cyclo[C(C(C)(CH2))CHCHCCHCH]* → cyclo[C(C(C)(CH))CHCHCCHCH]* + H* on Ru(10-11) was studied in harmonic transition-state theory on RPBE//rev-vdW-DF2, where its log10(kf/s⁻¹) at 200 °C equals 5.4, its log10(kf/s⁻¹) at 300 °C equals 6.8, its log10(kf/s⁻¹) at 400 °C equals 7.8 and its lg(k_rev/s⁻¹) at 300 °C, site-normalised, unit coverages equals 5.9.
Within DFT (r2SCAN), Fe-doped polar orthorhombic HfO2 (Pca2₁) with Fe on 12.5% of cation sites and charge-compensating vacancies on 3.12% of O sites (cell and ions relaxed to zero stress, single Hf28Fe4O62 SQS cell, single-domain state, 1 along the long axis, 3 along P measured from the fluorite phase) (remark: not checked against measurements) is found to have a C11 of 303 GPa, a C22 of 366 GPa, a C33 of 368 GPa, a C23 of 121 GPa, a C13 of 81 GPa and a C12 of 114 GPa.
gaseous Te(vinyl)Cl (name: chloro(vinyl)tellurium) was studied in binary-encounter-Bethe (BEB) theory on Hartree-Fock orbitals with an ωB97M-V threshold (remark: not checked against measurements), where its total electron-impact ionization cross section at 10 eV equals 0.534 Å², its total electron-impact ionization cross section at 12 eV equals 1.22 Å², its total electron-impact ionization cross section at 15 eV equals 2.97 Å², its total electron-impact ionization cross section at 20 eV equals 5.92 Å², its total electron-impact ionization cross section at 30 eV equals 9.77 Å² and its total electron-impact ionization cross section at 50 eV equals 12.5 Å².
an O vacancy holding one H in amorphous In-Zn oxide (In:Zn = 2:1) was studied in DFT (r2SCAN) (remark: a learned potential made the glass; not checked against measurements; in r2SCAN it would probably ionise first at some sites), where its σ over sites of the lowest single-hop barrier for metal-bonded H to hydroxyl, charge +1 equals 0.38 eV and its σ(Ea,min) over sites for a single metal-to-metal H hop, q = +1 equals 0.44 eV.
Within harmonic transition-state theory on RPBE//rev-vdW-DF2, decomposition of adsorbed C2H5 to adsorbed CH3 and adsorbed CH2 on Si/Ti-terminated Ti5Si3(0001) (remark: its magnetic state may differ from rev-vdW-DF2's; the program warned about an electronic state) is found to have a log10(kf/s⁻¹) at 200 °C of 1.8, a log10(kf/s⁻¹) at 300 °C of 4.0, a log10(kf/s⁻¹) at 400 °C of 5.5 and a lg(k_rev/s⁻¹) at 300 °C, site-normalised, unit coverages of -0.4.
Within ωB97X-D3(BJ), the transition structure for gas-phase silyl-group transfer between IrCl(CO)3 and SiH4 to form Ir(SiH3)(CO)3 and HCl (S = 0 pathway, step 1 of 2) is found to have a r_H–Cl (bond formed during the reaction) of 2.76 Å and a Mayer bond order (MBO) of the H–Cl bond created during the reaction of 0.00.
the gas-phase reaction Ti(NMe2)3(Me-amd) → Ti(NMe2)2(Me-amd) + NMe2 (Me-amd: N,N'-dimethylacetamidinato) was studied in ωB97M(2)//PBE0-D3(BJ) (remark: not checked against measurements), where its bond dissociation enthalpy at 298 K equals 285.6 kJ mol⁻¹.
gaseous Mn(MeCp)(CO) (name: carbonyl(methylcyclopentadienyl)manganese) was studied in binary-encounter-Bethe (BEB) theory on Hartree-Fock orbitals with an ωB97M-V threshold (remark: not checked against measurements; Hartree-Fock's electronic state may differ from DFT's), where its total electron-impact ionization cross section at 50 eV equals 17.3 Å², its total electron-impact ionization cross section at 70 eV equals 18.6 Å², its total electron-impact ionization cross section at 100 eV equals 18.4 Å², its total electron-impact ionization cross section at 200 eV equals 15.1 Å², its total electron-impact ionization cross section at 500 eV equals 9.16 Å² and its total electron-impact ionization cross section at 1000 eV equals 5.64 Å².
an isolated pair of neutral Se and W atoms (lowest electronic state found, head-on collision, by centre-of-mass energy) was studied in scalar-relativistic ωB97M-V (remark: not checked against measurements), where its distance of closest approach r0 at E = 1000 eV equals 0.673 Å and its distance of closest approach r0 at E = 3000 eV equals 0.4986 Å.
Intact adsorbed O2 on clean (100)-oriented TiN surface (adsorbed at an areal density of 0.86/nm²) was studied in r2SCAN on r2SCAN+rVV10 geometries, where its work function after adsorption equals 3.52 eV.
A C atom (bonded to 3 H and F) of intact adsorbed CH3F on amorphous Al2O3 with 7.2 OH per nm² (coverage 0.90 per nm²) was studied in PBEsol ΔSCF on r2SCAN+rVV10 geometries (remark: its lab check passed, but had no case like this; one small patch, and a learned potential made the glass; the surface is metastable, as it has a lower form; less sure, as electrons probably drifted into a level that the hole pulls down), where its binding energy Eb of the carbon 1s level with respect to the vacuum level of the surface without adsorbates (calibrated to one measured line) equals 293.03 eV.
a bilayer of WSSe (Se-W-S from the bottom) on MoSSe (S-Mo-Se from the bottom) sliding from AbA BaB to AbA CbC stacking (sites labeled bottom to top, uppercase for anions and lowercase for cations, strained to the same lattice parameter) was studied in DFT (LDA) (remark: not checked against measurements), where its peak shear stress τ_peak for interlayer slip from AbA BaB stacking equals 914 MPa.
the transition state of the gas-phase silylation CoCp2 + SiH4 → Co(SiH3)Cp + CpH (quartet path) was studied in ωB97X-D3(BJ), where its forming H–C bond length equals 1.44 Å and its BO_Mayer(H–C) of the forming bond equals 0.42.
Within hybrid DFT (HSE06), a silicon-site vacancy next to a nitrogen atom occupying a carbon lattice site in 4H-SiC in P63mc (4H polytype, charge -1, spin 1, on the hexagonal site of C and the quasi-cubic site of Si, about Cs symmetry, nucleus: Si with 4 C at 1.84 to 1.90 Å, 1.84 Å from the atom with the most spin, mean of 2 alike) is found to have an atomic spin population (Voronoi partitioning) of 0.015 electrons, an integrated s spin density inside the atomic PAW sphere of -0.002 electrons, a p-orbital spin population in the atom's PAW sphere of -0.004 electrons and a d-projected spin magnetization within the atom's PAW sphere of 0.011 electrons.
the reaction Rh(C2H4)2* → Rh(C2H4)* + C2H4* on Al/Rh-terminated RhAl(110) was studied in rev-vdW-DF2 (remark: this method puts whole depositions too far uphill), where its reaction energy with each species adsorbed separately equals 0.02 eV.
the gas-phase dissociation Si(NH2)(OMe) → Si(OMe) + NH2 was studied in ωB97M-V//ωB97X-D3(BJ) (remark: not checked against measurements), where its BDE at 0 K equals 4.52 eV.
Within DFT (LDA), Sb-doped polar orthorhombic ZrO2 (Pca2₁) with Sb on 6.25% of cation sites and charge-compensating vacancies on 1.56% of O sites (cell and ions relaxed to zero stress, single Zr30Sb2O63 SQS cell) (remark: not checked against measurements) is found to have an average ion-clamped dielectric constant ε∞ of 5.66.
Within r2SCAN ΔSCF, an O atom (neighbours In at 2.13 Å (which has 5 O), In at 2.20 Å (6 O), In at 2.22 Å (5 O), In at 2.52 Å (6 O); 2.34 Å from the defect) at an O vacancy (charge +2; the missing O was bonded to 3 In and 1 Zn; nearest metals In at 2.1 Å, Zn at 2.1 Å, In at 2.3 Å, In at 2.7 Å and In at 3.3 Å) in amorphous indium gallium zinc oxide with an atomic ratio of In:Ga:Zn = 2:1:2 (remark: not checked against measurements; a learned potential made the glass; without the cell's charged background, about 0.2 eV higher per unit of positive charge) is found to have an oxygen 1s core-level binding energy minus its mean value in the film without defects of -0.50 eV.
an isolated system of one neutral strontium atom and one neutral yttrium atom (energetically most favorable electronic state identified) was studied in scalar-relativistic r2SCAN, where its highest occupied molecular orbital (HOMO) energy at r = 0.3 Å equals -4.11 eV, its highest occupied molecular orbital (HOMO) energy at r = 0.35 Å equals -3.80 eV, its highest occupied molecular orbital (HOMO) energy at r = 0.4 Å equals -4.11 eV, its highest occupied molecular orbital (HOMO) energy at r = 0.45 Å equals -4.70 eV, its highest occupied molecular orbital (HOMO) energy at r = 0.5 Å equals -4.79 eV and its highest occupied molecular orbital (HOMO) energy at r = 0.6 Å equals -4.15 eV.
PH3 on hydroxyl-covered rutile SnO2 (110) with μ1-OH and bridging OH densities of 4.7 and 4.7 nm⁻², respectively (adsorbed as the whole molecule, 0.78 per square nanometre) was studied in ωB97M-V//r2SCAN+rVV10 (remark: not checked against measurements; depends on the slab's thickness), where its adsorption energy (negative if bound) equals -0.28 eV.
the gas-phase dissociative ionization e⁻ + dmp → (CH3)2NCH2CH2CH⁺ (rearranged) + H + 2 e⁻ (parent molecule: 3-dimethylaminopropyl radical) was studied in ωB97M-V//ωB97X-D3(BJ) (remark: not checked against measurements), where its thermochemical threshold Eth(0 K) equals 9.06 eV.
Within rev-vdW-DF2, the reaction (Cp)* → CHCHCHCHCH* on Ni/Si-terminated NiSi(010) (axes b < a < c) (remark: this method missed its lab check; the barrier may be too low, as DFT didn't follow the whole path) is found to have an activation barrier relative to the adsorbed reactant of 1.22 eV.
Within hybrid DFT (HSE06), a Si atom (bonded to 1 O at 1.68 Å and 3 Si at 2.37 to 2.46 Å; 1.4 Å from the defect's centre; 0.5 Å into the Si from the interface) at an O vacancy (charge 0; 0.2 Å into the amorphous Al2O3 from the interface) in a stack of Al2O3 on (001)-oriented Si (remark: one small model of the interface; includes a wider rearrangement of the stack) is found to have a silicon partial atomic charge (IAO scheme, ground state) of 0.53 e.
Within DD-PBE0, two H sitting in one O vacancy of amorphous In-Ga-Zn oxide having In:Ga:Zn = 4:2:3 (average over sites) (remark: a learned potential made the glass; not checked against measurements) is found to have an insertion energy per H into the vacancy from H2 gas, empty charge state 0, filled charge state 0, EF = CBM (negative means favourable) of 0.22 eV and an insertion energy per H into the vacancy from H2 gas, empty charge state +2, filled charge state 0, EF = CBM (negative means favourable) of -0.01 eV.
Within ωB97M-V//ωB97X-D3(BJ), F atom loss from gas-phase MoH2F⁻ to give MoH2⁻ (remark: not checked against measurements) is found to have a D(0 K) of 5.63 eV.
XeF2 on clean NiAl(110) (coverage 1.08 per nm², reacted: split into Xe (unbound) and 2 × F (on Al), 2 Xe-F bonds opened) was studied in r2SCAN+rVV10 (remark: this method missed its lab check), where its reactive adsorption energy E_ads vs. gas-phase adsorbate (more negative = stronger binding) equals -6.42 eV.
Within DFT (PBEsol), monoclinic (P21/c) Hf0.5Zr0.5O2 with Ca on 6.25% of the cation sites and compensating vacancies on 3.12% of the O sites (stress-free, one quasi-random Hf15Zr15Ca2O62 cell) (remark: not checked against measurements) is found to have an average ion-clamped dielectric constant ε∞ of 4.98.
Within LAK, hexagonal Mg2Ni (r2SCAN-optimized geometry) is found to have a G/A (ballistic) across (0001) of 0.576 ×10¹⁵ S/m², a G/A (ballistic) across (10-10) of 0.455 ×10¹⁵ S/m², a G/A (ballistic) across (11-20) of 0.461 ×10¹⁵ S/m² and a G/A (ballistic) across (10-11) of 0.469 ×10¹⁵ S/m².
The recoil ejection of H from the surface of β-Si3N4(0001) with 6.0 Si-H and 6.0 NH per nm² (outermost H atom with 1 H-Si bond to the surface, 4.375 eV recoil along the outward surface normal, 1.50 nm² cell, 0 K, single trajectory) was studied in r2SCAN molecular dynamics, where its outward z-displacement of H at time 1.94 fs equals 0.53 Å, its outward z-displacement of H at time 4.3 fs equals 1.06 Å, its outward z-displacement of H at time 7.55 fs equals 1.57 Å, its outward z-displacement of H at time 11.97 fs equals 2.06 Å and its outward z-displacement of H at time 17.65 fs equals 2.53 Å.
dissociative electron attachment to gas-phase SFCl yielding Cl⁻ and SF was studied in r2SCAN-D4//ωB97X-D3(BJ) (remark: not checked against measurements), where its thermochemical threshold Eth(0 K) equals -0.71 eV.
oxygen vacancy near the a-HfO2/a-In3GaZn2O8 interface (0.5 Å into the amorphous In3GaZn2O8 from interface 2, total charge +1, reaction: H in the O vacancy → the vacancy + H on a nearby anion) was studied in HISS + transition-state theory with a kT/h prefactor (remark: one path at one site in one model; not checked against measurements), where its log10 of the ZPE-corrected forward rate constant in s⁻¹ at 125 °C equals -7.7 and its log10 of the ZPE-corrected forward rate constant in s⁻¹ at 400 °C equals 1.0.
the gas-phase reaction Sc2Cp4Cl2 → 2 ScCp2Cl was studied in ωB97M-V//PBE0-D3(BJ) (remark: not checked against measurements), where its ΔH_diss(298 K) equals 165.5 kJ mol⁻¹.